{"formula": "Mo2Ru", "sg": "I4/mmm", "xc": "r2SCAN", "density ρ [g/cm^3]": 10.71, "average nearest-neighbor distance [Å]": 2.668, "cell parameter a [Å]": 3.134, "cell length c [Å]": 9.257, "mean Mo-site bond distance (CN = 14) [Å]": 2.874}
{"formula": "Br₆CaLaNa", "sg": "P3, trigonal", "case": "-0.75% biaxial strain in the (11-20) plane", "xc": "PBEsol", "low-frequency dielectric constant": 11}